Q: What does r²SCAN ΔSCF on r²SCAN+rVV10 geometries give for an N atom (in C6H17HfN2O2; bonded to 2 C and Hf; one of 2 alike) of the adsorbed product of the step O-Hf(NEtMe)3* + H2O2 → O-Hf(NEtMe)2(OOH)* + HNEtMe (earlier: Hf(NEtMe)4 binds at O-H and loses NEtMe as HNEtMe) on α-cristobalite SiO2(101) slab with single (Q3) silanols at a coverage of 4.9 nm⁻² (surface coverage 0.61 nm⁻²) (remark: not checked against measurements; the product may have lower forms)?
A: The change in N 1s binding energy from its value for N bonded to 2 C and one Hf in tetrakis(ethylmethylamido)hafnium(IV) vapour is 0.07 eV, the initial-state term ΔE_init of the N 1s binding-energy shift from N with 2 C and one Hf as nearest neighbours in Hf(NEtMe)4 vapour is 0.50 eV and the final-state component of ΔBE(N 1s) vs. N bound to 2 C and Hf in Hf(NEtMe)4(g) is -0.43 eV.

Task: estimate the r²SCAN+rVV10 result for one Ne atom in Si2N2O (amorphous) (at rest in the lowest-energy site of one cell, centered 2.73 Å from the nearest atom of the pristine glass, shortest contact Ne–N 2.76 Å) (remark: a learned potential made the glass).
Answer: harmonic vibrational frequency of the guest's highest mode with the glass atoms frozen 160 cm^-1, rigid-host harmonic frequency ω of guest mode 2 (in descending order of frequency) 100 cm^-1 and rigid-host harmonic frequency ω of guest mode 3 (in descending order of frequency) 50 cm^-1

Q: What does r²SCAN-D4/SMD//B3LYP-D4 give for the aqueous cleavage of the Si-N bond of Si(NH2)3-N(SiH3)2 (a cluster model of silicon nitride) by NH2OH (by its O) (3 added explicit waters, c(etchant) = 1 mol/L, along the associative path) (remark: this method missed its lab check)?
A: The Gibbs energy change ΔG for forming the prereaction complex from the separated reactants at 25 °C is 13.5 kJ/mol, the relative Gibbs energy of TS1 (Si-O formation, 25 °C, separated reactants taken as zero) is 59.2 kJ/mol, the free energy of intermediate 1 (adduct) at 25 °C with respect to the separated reactants is -2.5 kJ/mol, the Gibbs free energy of the second transition state (H transfer) relative to the separated reactants at 25 °C is 19.6 kJ/mol, the Gibbs free energy change from the separated reactants to the second intermediate, an adduct, at 25 °C is 21.2 kJ/mol and the Gibbs energy ΔG of transition state 3 (silicon–oxygen bond formation) at 25 °C with respect to the reactants at infinite separation is 55.6 kJ/mol.

Task: estimate the optB88-vdW//r²SCAN+rVV10 result for the reaction Hf(NMe2)4 → Hf(NMe2)3* + NMe2* (Hf(NMe2)4 = tetrakis(dimethylamido)hafnium) at a full inhibitor layer of hexafluoroacetylacetone (enol) (bound by Hhfac → C5HO2F6* + ½ H2; 2.7 per nm²) on clean (111) facet of Cu (slab cell with a surface area of 1.48 nm²) (remark: not checked against measurements; the inhibitors move aside, over an unknown barrier).
Answer: energy change of reaction from isolated reactants to adsorbed products 0.83 eV